DFT results

When perovskite SrHfO3 with 1 La for Sr and 1 Li for Sr in 8 formula units (lowest arrangement found, stress-free, space group Pm, pseudocubic axes a ≤ b ≤ c) is calculated with DFT (LDA) (remark: not checked against measurements), the cell length a is 4.019 Å, the unit-cell dimension b is 4.024 Å, the c is 4.027 Å, the V_cell/Z is 65.11 Å^3, the average inter-octahedral bond angle at the shared anions is 153.4 deg and the max(abs(α − 90°), abs(β − 90°), abs(γ − 90°)) is 0.8 deg.
We ran DFT (LDA) on perovskite BaTiO3 with 4 La for Ba and 4 Ga for Ti in 8 formula units (one quasi-random cell, stress-free, space group Cc, pseudocubic axes a ≤ b ≤ c) (remark: not checked against measurements) and found that its cell length a is 3.883 Å, its unit-cell dimension b is 3.883 Å, its c is 3.913 Å, its V_cell/Z is 59.00 Å^3, its average inter-octahedral bond angle at the shared anions is 169.9 deg and its max(abs(α − 90°), abs(β − 90°), abs(γ − 90°)) is 0.2 deg.
We ran DFT-PBEsol on AlN with dual cation substitution by Mg (16.7%) and Zr (16.7%) in the layered-hexagonal (h-BN-type) phase, layers held planar (ε_xx = ε_yy = +3% referred to the wurtzite phase's (0001) plane, one SQS realization, Al₃₂Mg₈Zr₈N₄₈) (remark: not checked against measurements) and found that its a-axis lattice parameter is 3.348 Å and its lattice parameter c is 4.386 Å.
When (Ta, N) co-substituted perovskite BaZrO₃ (1 Ta on Zr sites and 1 N on O sites per 8 formula units) (most favorable arrangement found, cell and ions relaxed, space group P4, referred to pseudo-cubic axes a ≤ b ≤ c) is calculated with DFT-PBEsol (remark: not checked against measurements), the cell length a is 4.157 Å, the unit-cell dimension b is 4.157 Å, the c is 4.192 Å, the V_cell/Z is 72.44 Å^3 and the average inter-octahedral bond angle at the shared anions is 173.6 deg.
We ran DFT-PBEsol on nonpolar layered hexagonal GaN in which the layers are held flat, calcium substitutes for 18.8% of the cations and 6.25% of the nitrogen sites are left empty to compensate (zero stress, one Ga₃₉Ca₉N₄₅ special quasirandom structure (SQS)) (remark: not checked against measurements) and found that its a-axis lattice parameter is 3.410 Å and its lattice parameter c is 4.737 Å.
When a (001) BaTiO₃/CaTiO₃ perovskite SL (1 and 1 cation planes in turn, stress-free, space group Pmm2, pseudocubic axes a ≤ b) is calculated with DFT-PBEsol (remark: not checked against measurements; its symmetry isn't settled), the cell length a is 3.878 Å, the unit-cell dimension b is 4.049 Å, the c is 3.874 Å, the V_cell/Z is 60.84 Å^3 and the average inter-octahedral bond angle at the shared anions is 169.9 deg.
When zinc blende ZnO with Li on 25% of the cation sites and In on 25% of the cation sites (stress-free, one quasi-random Zn24Li12In12O48 cell) is calculated with DFT-PBEsol (remark: not checked against measurements), the a-axis lattice parameter is 4.619 Å.
When AlN, layered hexagonal, buckling suppressed by constraint, Zr dopant on 6.25% and compensating V_cation on 2.08% of cation sites (ε_xx = ε_yy = +1% referred to the wurtzite phase's (0001) plane, one SQS realization, Al₄₄Zr₃N₄₈) is calculated with DFT (LDA) (remark: not checked against measurements), the a-axis lattice parameter is 3.165 Å and the lattice parameter c is 4.335 Å.
We ran r2SCAN+rVV10 on GaN with dual cation substitution by Li (8.33%) and Si (16.7%) in the layered-hexagonal (h-BN-type) phase, layers held planar (zero stress, one Ga₃₆Si₈Li₄N₄₈ special quasirandom structure (SQS)) (remark: not checked against measurements) and found that its a-axis lattice parameter is 3.274 Å and its lattice parameter c is 4.563 Å.
We ran r2SCAN+rVV10 on (In, F) co-substituted perovskite CaTiO₃ (1 In on Ti sites and 1 F on O sites per 8 formula units) (most favorable arrangement found, cell and ions relaxed, space group P1, referred to pseudo-cubic axes a ≤ b ≤ c) (remark: not checked against measurements) and found that its cell length a is 3.825 Å, its unit-cell dimension b is 3.838 Å, its c is 3.863 Å, its V_cell/Z is 56.68 Å^3, its average inter-octahedral bond angle at the shared anions is 151.8 deg and its max(abs(α − 90°), abs(β − 90°), abs(γ − 90°)) is 1.3 deg.
When rock salt AlN with In on 4.17% of the cation sites and Lu on 4.17% of the cation sites (stress-free, one quasi-random Al44In2Lu2N48 cell) is calculated with DFT-r2SCAN (remark: not checked against measurements), the a-axis lattice parameter is 4.111 Å.
We ran DFT (LDA) on the rock-salt phase of AlN containing 2.08 at.% Si (cation basis) and 2.08 at.% C (anion basis) (zero stress, one Al₄₇SiCN₄₇ special quasirandom structure (SQS)) (remark: not checked against measurements) and found that its a-axis lattice parameter is 4.012 Å.